DFT results

ilmenite zinc tin trioxide, +3% biaxial strain parallel to (0001), zero out-of-plane strain / r2SCAN meta-GGA / εs: 18.1
Al2B3N5 (I-4m2), at 4 GPa / r²SCAN+D4 / εs: 9.0